Computed values

WO2 (space group P21) / r2SCAN+U / calculated V(dE_g/dV): 2.17 eV / pressure coefficient of the energy gap (dE_g/dp): -9.0 meV per GPa / calculated hydrostatic deformation potential of the lowest direct gap (dE_g^dir/dlnV): 2.93 eV
CoAlO3 (space group R32) / DFT-r2SCAN / calculated V(dE_g/dV): -1.64 eV / pressure coefficient of the energy gap (dE_g/dp): 6.1 meV per GPa / calculated hydrostatic deformation potential of the lowest direct gap (dE_g^dir/dlnV): -1.83 eV
2H-copper aluminum dioxide / r2SCAN+U / calculated V(dE_g/dV): -3.57 eV / pressure coefficient of the energy gap (dE_g/dp): 20.0 meV per GPa / calculated hydrostatic deformation potential of the lowest direct gap (dE_g^dir/dlnV): 0.99 eV